Simulation summary

With hybrid DFT (HSE06), we obtain for an O vacancy near the interface of Al2O3 on Al0.25Ga0.75N(0001) (3.9 Å into the amorphous Al2O3 from interface 2, the N face, (000-1), of Al0.25Ga0.75N against Al2O3, at a site bonded to 4 Al) (remark: one site in one model; a metastable level; the glass itself may hold the carrier; this method missed its lab check) an energy of the +1/0 transition level relative to the valence-band edge of Al₀.₂₅Ga₀.₇₅N of 3.32 eV, a (+1/0) charge transition level below the CBM of Al₀.₂₅Ga₀.₇₅N of 0.40 eV, a thermodynamic charge-state transition energy (+1/0) measured from the valence band top of amorphous Al₂O₃ of 4.04 eV and a thermodynamic transition level (+1/0), energy below the conduction band minimum of amorphous Al₂O₃ of 1.40 eV.

With DFT (r2SCAN), we obtain for interstitial H near the Si₃N₄/Al₀.₂₅Ga₀.₇₅N interfaces on both polar faces (5.0 Å into the amorphous Si3N4 from interface 1, the metal face, (0001), of Al0.25Ga0.75N against Si3N4, bonded to 1 N at charge +1, bonded to 1 Si at charge -1) (remark: one site in one model; a metastable level in HSE06; the same calculation in HSE06 missed its lab check) an energy of the 0/-1 transition level relative to the valence-band edge of Al₀.₂₅Ga₀.₇₅N of 1.10 eV.